[r²SCAN+D3(BJ)-ATM] (010) ordered Mg0.5Cd0.5S surface (Pmc21, no. 26), 21.1 Å slab: electron affinity = 3.92 eV
[DFT-r2SCAN] GaBAs2 (P3m1), (11-20) surface, 3.7 Å film: electron affinity = 4.14 eV
[DFT-PBEsol] Cu2MgSe2, thin (11-20)-oriented layer, slab thickness of about 8 Å, indexed in the ordered cell, Se atoms nearest the surface replaced with S: electron affinity = 4.00 eV
[r²SCAN+rVV10] (001) Pb2UTeO8 surface (P21/c, no. 14), 4.0 Å slab: electron affinity = 4.13 eV
[DFT-r2SCAN] (11-20) ordered In0.4Al0.6P surface (R3m, no. 160), 8.0 Å slab: electron affinity = 4.05 eV
[EV93] (10-10) ZnCd5Se6 surface (P31m, no. 157), 19.1 Å slab: electron affinity = 3.74 eV
[DFT-r2SCAN] (100) NiCuO2 surface (C2/m, no. 12), 7.2 Å slab (remark: doubtful): electron affinity = 4.49 eV
[DFT-HSE06] (001) TaCa3N3 surface (Cmcm, no. 63), 10.2 Å slab: electron affinity = 2.23 eV
[SCAN+rVV10] IrSb2 (P21/c), (010) surface, 13.1 Å film: electron affinity = 4.82 eV
[DFT-HSE06] Si (P21/m), (010) surface, 9.6 Å film, hydrogen-capped: electron affinity = 3.01 eV
[r²SCAN+rVV10] (110) TaNiO4 surface (I41md, no. 109), 11.6 Å slab: electron affinity = 7.12 eV
[DFT-r2SCAN] (010) TiCs2F4Cl2 surface (C2/m, no. 12), 13.7 Å slab: electron affinity = 3.82 eV